DFT results

When an O atom (neighbours In at 2.06 Å (which has 5 O), Zn at 2.07 Å (5 O), In at 2.19 Å (6 O), In at 2.55 Å (6 O)) in InGaZnO4 (amorphous, quench rate = 3 K/ps) (quenched sample no. 6, free of defects, convolved with a 1 eV broadening function, energies calibrated on the observed peak of ZnO) is calculated with LAK with a full core hole on r2SCAN geometries (remark: not checked against measurements; a learned potential made the glass), the peak cross-section of the O K-edge absorption (1st of 4 peaks) is 1.01 Mb, the peak cross-section of the O K-edge absorption (2nd of 4 peaks) is 0.77 Mb, the peak cross-section of the O K-edge absorption (3rd of 4 peaks) is 0.38 Mb and the peak cross-section of the O K-edge absorption (4th of 4 peaks) is 0.38 Mb. We ran LAK with a full core hole on r2SCAN geometries on an O atom (neighbours In at 2.11 Å (which has 5 O), In at 2.18 Å (5 O), In at 2.27 Å (6 O), In at 2.27 Å (6 O); 2.71 Å from the defect) at an O vacancy (charge 0; the missing O was bonded to 4 In; nearest metals In at 2.0 Å, In at 2.1 Å, In at 2.3 Å, In at 2.8 Å and In at 3.4 Å) in amorphous In2O3 (1 eV broadening, energy scale calibrated to ZnO's measured peak) (remark: not checked against measurements; a learned potential made the glass; the structure isn't a minimum in HSE06; it may ionize in a larger cell) and found that its peak cross-section of the O K-edge absorption (1st of 2 peaks) is 1.25 Mb and its peak cross-section of the O K-edge absorption (2nd of 2 peaks) is 0.68 Mb. When an O atom (neighbours Zn at 1.96 Å (which has 4 O), Zn at 2.02 Å (4 O), In at 2.15 Å (5 O), In at 2.20 Å (5 O)) in amorphous multicomponent oxide with In, Ga and Zn cations in a mole ratio of 2:3:1 (quenched sample no. 1, free of defects, convolved with a 1 eV broadening function, energies calibrated on the observed peak of ZnO) is calculated with LAK with a full core hole on r2SCAN geometries (remark: not checked against measurements; a learned potential made the glass), the peak cross-section of the O K-edge absorption (1st of 3 peaks) is 0.88 Mb, the peak cross-section of the O K-edge absorption (2nd of 3 peaks) is 0.98 Mb and the peak cross-section of the O K-edge absorption (3rd of 3 peaks) is 0.49 Mb. When an O atom (neighbours Zn at 1.85 Å (which has 3 O), Zn at 1.94 Å (4 O), Zn at 1.99 Å (5 O), Zn at 2.48 Å (5 O)) in a-Ga-Zn-O (cation ratio Ga:Zn = 1:2) (quenched sample no. 4, free of defects, convolved with a 1 eV broadening function, energies calibrated on the observed peak of ZnO) is calculated with LAK with a full core hole on r2SCAN geometries (remark: not checked against measurements; a learned potential made the glass), the peak cross-section of the O K-edge absorption (1st of 4 peaks) is 0.89 Mb, the peak cross-section of the O K-edge absorption (2nd of 4 peaks) is 1.00 Mb, the peak cross-section of the O K-edge absorption (3rd of 4 peaks) is 0.44 Mb and the peak cross-section of the O K-edge absorption (4th of 4 peaks) is 0.65 Mb. We ran LAK with a full core hole on r2SCAN geometries on an O atom (neighbours Ga at 1.90 Å (which has 4 O), Zn at 2.10 Å (4 O), In at 2.22 Å (5 O), In at 2.26 Å (6 O); 2.76 Å from the defect) at an O vacancy (charge +2; the missing O was bonded to 2 In, 1 Ga and 1 Zn; nearest metals Zn at 2.2 Å, In at 2.3 Å, In at 2.3 Å, Ga at 2.9 Å and Ga at 3.2 Å) in amorphous multicomponent oxide with In, Ga and Zn cations in a mole ratio of 1:3:2 (convolved with a 1 eV broadening function, energies calibrated on the observed peak of ZnO) (remark: not checked against measurements; a learned potential made the glass) and found that its peak cross-section of the O K-edge absorption (1st of 3 peaks) is 1.02 Mb, its peak cross-section of the O K-edge absorption (2nd of 3 peaks) is 0.88 Mb and its peak cross-section of the O K-edge absorption (3rd of 3 peaks) is 0.46 Mb. We ran LAK with a full core hole on r2SCAN geometries on an O atom (neighbours Zn at 1.86 Å (which has 4 O), Zn at 1.90 Å (4 O), Zn at 1.90 Å (4 O)) in a-In-Zn-O (cation ratio In:Zn = 1:2) (quenched sample no. 6, free of defects, convolved with a 1 eV broadening function, energies calibrated on the observed peak of ZnO) (remark: not checked against measurements; a learned potential made the glass) and found that its peak cross-section of the O K-edge absorption (1st of 3 peaks) is 0.85 Mb, its peak cross-section of the O K-edge absorption (2nd of 3 peaks) is 0.74 Mb and its peak cross-section of the O K-edge absorption (3rd of 3 peaks) is 0.53 Mb. We ran r2SCAN with a full core hole on an O atom (neighbours Zn at 1.91 Å (which has 4 O), In at 2.04 Å (5 O), In at 2.11 Å (5 O)) in amorphous multicomponent oxide with In, Ga and Zn cations in a mole ratio of 3:1:2 (quenched sample no. 5, free of defects, convolved with a 1 eV broadening function, energies calibrated on the observed peak of ZnO) (remark: not checked against measurements; a learned potential made the glass) and found that its peak cross-section of the O K-edge absorption (1st of 3 peaks) is 0.93 Mb, its peak cross-section of the O K-edge absorption (2nd of 3 peaks) is 0.84 Mb and its peak cross-section of the O K-edge absorption (3rd of 3 peaks) is 0.59 Mb. When an O atom (neighbours Ga at 1.82 Å (which has 4 O), Ga at 1.96 Å (3 O), In at 2.10 Å (5 O); 2.35 Å from the defect) at an O vacancy (charge 0; the missing O was bonded to 1 In and 2 Ga; nearest metals Ga at 1.5 Å, In at 1.9 Å, Ga at 2.4 Å, In at 3.2 Å and Ga at 3.6 Å) in a-In-Ga-O (cation ratio In:Ga = 1:2) (convolved with a 1 eV broadening function, energies calibrated on the observed peak of ZnO) is calculated with r2SCAN with a full core hole (remark: not checked against measurements; a learned potential made the glass), the peak cross-section of the O K-edge absorption (1st of 2 peaks) is 0.98 Mb and the peak cross-section of the O K-edge absorption (2nd of 2 peaks) is 1.04 Mb. We ran r2SCAN with a full core hole on an O atom (of a hydroxyl; neighbours Ga at 1.87 Å (which has 4 O), Ga at 2.06 Å (5 O); H at 0.972 Å; 0.97 Å from the defect) at interstitial H (charge +1; as a hydroxyl; nearest metals Ga at 2.4 Å, Ga at 2.5 Å, Ga at 2.6 Å, Ga at 2.8 Å and Ga at 3.1 Å) in a-In-Ga-O (cation ratio In:Ga = 1:5) (convolved with a 1 eV broadening function, energies calibrated on the observed peak of ZnO) (remark: not checked against measurements; a learned potential made the glass; includes a lasting rearrangement of the glass) and found that its peak cross-section of the O K-edge absorption (1st of 3 peaks) is 1.41 Mb, its peak cross-section of the O K-edge absorption (2nd of 3 peaks) is 0.98 Mb and its peak cross-section of the O K-edge absorption (3rd of 3 peaks) is 0.44 Mb. When an O atom (neighbours Ga at 1.87 Å (which has 4 O), Ga at 1.92 Å (4 O), In at 2.33 Å (6 O), In at 2.34 Å (5 O); 2.58 Å from the defect) at an O vacancy (charge +2; the missing O was bonded to 2 In and 2 Ga; nearest metals Ga at 2.2 Å, Ga at 2.3 Å, In at 2.3 Å, In at 2.4 Å and Ga at 3.6 Å) in amorphous In-Ga oxide (In:Ga = 3:1) (1 eV broadening, energy scale calibrated to ZnO's measured peak) is calculated with LAK with a full core hole on r2SCAN geometries (remark: not checked against measurements; a learned potential made the glass), the peak cross-section of the O K-edge absorption (1st of 3 peaks) is 1.26 Mb, the peak cross-section of the O K-edge absorption (2nd of 3 peaks) is 0.64 Mb and the peak cross-section of the O K-edge absorption (3rd of 3 peaks) is 0.40 Mb. We ran LAK with a full core hole on r2SCAN geometries on an O atom (neighbours Ga at 1.85 Å (which has 4 O), Zn at 1.96 Å (4 O), In at 2.21 Å (6 O)) in amorphous In-Ga-Zn oxide (In:Ga:Zn = 1:2:1) (defect-free, quenched sample 7, 1 eV broadening, energy scale calibrated to ZnO's measured peak) (remark: not checked against measurements; a learned potential made the glass) and found that its peak cross-section of the O K-edge absorption (1st of 2 peaks) is 1.29 Mb and its peak cross-section of the O K-edge absorption (2nd of 2 peaks) is 0.85 Mb. We ran r2SCAN with a full core hole on an O atom (neighbours Ga at 1.91 Å (which has 5 O), Zn at 2.05 Å (5 O), In at 2.31 Å (6 O), In at 2.57 Å (6 O)) in amorphous multicomponent oxide with In, Ga and Zn cations in a mole ratio of 10:1:1 (defect-free, quenched sample 7, rearranged to a lower-energy structure, broadened by 1 eV, energy axis aligned to the experimental ZnO peak) (remark: not checked against measurements; a learned potential made the glass) and found that its peak cross-section of the O K-edge absorption (1st of 3 peaks) is 1.32 Mb, its peak cross-section of the O K-edge absorption (2nd of 3 peaks) is 0.80 Mb and its peak cross-section of the O K-edge absorption (3rd of 3 peaks) is 0.42 Mb. We ran LAK with a full core hole on r2SCAN geometries on an O atom (neighbours Ga at 1.83 Å (which has 4 O), Zn at 2.06 Å (4 O), In at 2.14 Å (5 O), Zn at 2.16 Å (5 O); 2.58 Å from the defect) at an O vacancy (charge +2; the missing O was bonded to 2 In and 1 Ga; nearest metals In at 2.2 Å, Ga at 2.3 Å, In at 2.6 Å, In at 3.0 Å and Ga at 3.4 Å) in amorphous multicomponent oxide with In, Ga and Zn cations in a mole ratio of 3:2:1 (convolved with a 1 eV broadening function, energies calibrated on the observed peak of ZnO) (remark: not checked against measurements; a learned potential made the glass) and found that its peak cross-section of the O K-edge absorption (the only peak) is 1.04 Mb. When an O atom (of a hydroxyl; neighbours Zn at 2.05 Å (which has 4 O), Zn at 2.05 Å (4 O), Ga at 2.19 Å (5 O); H at 0.977 Å; 0.98 Å from the defect) at interstitial H (charge +1; as a hydroxyl; nearest metals Zn at 2.4 Å, Zn at 2.4 Å, Zn at 2.5 Å, Ga at 2.6 Å and Ga at 2.7 Å) in a-Ga-Zn-O (cation ratio Ga:Zn = 1:1) (convolved with a 1 eV broadening function, energies calibrated on the observed peak of ZnO) is calculated with LAK with a full core hole on r2SCAN geometries (remark: not checked against measurements; a learned potential made the glass; includes a lasting rearrangement of the glass), the peak cross-section of the O K-edge absorption (the only peak) is 1.33 Mb. When an O atom (neighbours Ga at 1.85 Å (which has 4 O), Ga at 2.02 Å (4 O), Ga at 2.06 Å (5 O), Ga at 2.13 Å (6 O)) in amorphous Ga-Zn oxide (Ga:Zn = 5:1) (defect-free, quenched sample 8, 1 eV broadening, energy scale calibrated to ZnO's measured peak) is calculated with r2SCAN with a full core hole (remark: not checked against measurements; a learned potential made the glass), the peak cross-section of the O K-edge absorption (1st of 3 peaks) is 1.40 Mb, the peak cross-section of the O K-edge absorption (2nd of 3 peaks) is 1.07 Mb and the peak cross-section of the O K-edge absorption (3rd of 3 peaks) is 0.57 Mb. When an O atom (neighbours Zn at 1.96 Å (which has 4 O), In at 2.03 Å (4 O), In at 2.07 Å (5 O)) in amorphous multicomponent oxide with In, Ga and Zn cations in a mole ratio of 1:1:2 (quenched sample no. 8, free of defects, convolved with a 1 eV broadening function, energies calibrated on the observed peak of ZnO) is calculated with LAK with a full core hole on r2SCAN geometries (remark: not checked against measurements; a learned potential made the glass), the peak cross-section of the O K-edge absorption (1st of 3 peaks) is 0.76 Mb, the peak cross-section of the O K-edge absorption (2nd of 3 peaks) is 0.82 Mb and the peak cross-section of the O K-edge absorption (3rd of 3 peaks) is 0.35 Mb.